Simulation summary

We ran DFT-r2SCAN on tetragonal Zr2NbGe2 (space group P4/mbm) and found that its L* is 73, its a* is 3, its CIELAB b* is 1 and its C*ab is 3.
We ran DFT-HSE06 on rhombohedral Rb2UTe3O12 (space group R-3m) and found that its calculated band gap is 0.00 eV.